crystal	symmetry	system	method	remark	result
B-tantalum pentoxide	C2/c, monoclinic	substitutional La impurity at the Ta site	HSE06	-	shortest La–O bond length, q = +4 2.23 Å; distance of the La atom from the lattice site, charge +4 0.58 Å; shortest La–O bond length, q = +2 2.24 Å; distance of the La atom from the lattice site, charge +2 0.45 Å; shortest La–O bond length, q = 0 2.25 Å; distance of the La atom from the lattice site, charge 0 0.45 Å
hafnium silicate	I4_1/amd, tetragonal	substitutional La impurity at the Hf site	HSE06	-	shortest La–O bond length, q = 0 2.28 Å; distance of the La atom from the lattice site, charge 0 0.01 Å; shortest La–O bond length, q = -1 2.29 Å; distance of the La atom from the lattice site, charge -1 0.01 Å
tungsten trioxide	P2_1/c, monoclinic	substitutional La impurity at the W site	r2SCAN	this charge state isn't settled	shortest La–O bond length, q = -3 2.22 Å; distance of the La atom from the lattice site, charge -3 0.15 Å
rutile titanium dioxide	P4_2/mnm, tetragonal	substitutional La impurity at the Ti site	r2SCAN	-	shortest La–O bond length, q = +1 2.21 Å; distance of the La atom from the lattice site, charge +1 0.58 Å; shortest La–O bond length, q = -1 2.22 Å; distance of the La atom from the lattice site, charge -1 0.39 Å
tetragonal BaTiO3	P4mm	La on Ba's site	DD-RSH-CAM	the perfect host is probably unstable at 0 K	shortest La–O bond length, q = +1 2.53 Å; distance of the La atom from the lattice site, charge +1 0.18 Å; shortest La–O bond length, q = 0 2.48 Å; distance of the La atom from the lattice site, charge 0 0.24 Å
sinoite (disilicon dinitride oxide)	-	substitutional La impurity at the Si site	DD-RSH-CAM	this charge state isn't settled	shortest La–O bond length, q = +3 2.16 Å; distance of the La atom from the lattice site, charge +3 2.50 Å; shortest La–O bond length, q = +1 2.12 Å; distance of the La atom from the lattice site, charge +1 2.00 Å; shortest La–O bond length, q = 0 2.11 Å; distance of the La atom from the lattice site, charge 0 1.86 Å
YAG (YAG)	Ia-3d, cubic	substitutional La impurity at the Al site, on the 16a site with 6 O neighbours at a mean 1.92 Å	HSE06	this charge state isn't settled	shortest La–O bond length, q = +2 2.27 Å; distance of the La atom from the lattice site, charge +2 0.16 Å; shortest La–O bond length, q = +1 2.27 Å; distance of the La atom from the lattice site, charge +1 0.18 Å; shortest La–O bond length, q = 0 2.29 Å; distance of the La atom from the lattice site, charge 0 0.00 Å
bixbyite indium oxide	-	substitutional La impurity at the In site, on the 24d site with 6 O neighbours at a mean 2.19 Å	HSE06	-	shortest La–O bond length, q = +2 2.31 Å; distance of the La atom from the lattice site, charge +2 0.18 Å; shortest La–O bond length, q = 0 2.28 Å; distance of the La atom from the lattice site, charge 0 0.05 Å
hafnium oxide	Pca2_1, orthorhombic	substitutional La impurity at the Hf site	DD-RSH-CAM	-	shortest La–O bond length, q = +1 2.21 Å; distance of the La atom from the lattice site, charge +1 0.24 Å; shortest La–O bond length, q = 0 2.29 Å; distance of the La atom from the lattice site, charge 0 0.15 Å; shortest La–O bond length, q = -1 2.21 Å; distance of the La atom from the lattice site, charge -1 0.13 Å
indium gallium zinc oxide	R3m, rhombohedral	substitutional La impurity at the In site	r2SCAN	this charge state isn't settled	shortest La–O bond length, q = +1 2.36 Å; distance of the La atom from the lattice site, charge +1 0.01 Å
cubic ceria	-	substitutional La impurity at the Ce site	HSE06	-	shortest La–O bond length, q = -1 2.46 Å; distance of the La atom from the lattice site, charge -1 0.00 Å